| crystal | symmetry | system | method | remark | result |
|---|---|---|---|---|---|
| diamond (carbon) | - | Mg–vacancy defect pair (Mg_C–V_C), charge -2, spin 1, about D3d symmetry, nucleus: C with 4 C at 1.50 to 1.55 Å, 1.5 Å from the atom with the most spin, mean of 12 alike | r²SCAN on HSE06 geometries | in a test radical the isotropic part was over 25% off the all-electron value | isotropic ¹³C hyperfine coupling constant -3.07 MHz; b(¹³C) (where A∥ = a + 2b) 0.73 MHz |
| 4H-silicon carbide | P6₃mc | pair made of a Cl substitutional on C and a vanadium substitutional on Si, 4H polytype, charge 0, spin 1, on the quasi-cubic site of C and the quasi-cubic site of Si, about Cs symmetry, nucleus: C with 4 Si at 1.87 to 1.89 Å, 4.04 Å from the atom with the most spin, mean of 4 alike | HSE06 | - | isotropic ¹³C hyperfine coupling constant 2.94 MHz; b(¹³C) (where A∥ = a + 2b) 0.48 MHz; local spin population from Voronoi analysis 0.006 electrons; N_s↑ − N_s↓ in the atom's PAW sphere 0.001 electrons; spin-up minus spin-down p occupation in the atom's PAW sphere 0.003 electrons |
| c-boron nitride | - | C–H defect pair (C_B–Hᵢ), charge +1, spin 1/2, about C3v symmetry, nucleus: C with 1 H at 1.27 Å and 3 N at 1.44 Å, part of the defect and with the most spin | r²SCAN on HSE06 geometries | in a test radical the isotropic part was over 25% off the all-electron value | isotropic ¹³C hyperfine coupling constant 179 MHz; b(¹³C) (where A∥ = a + 2b) 75.3 MHz |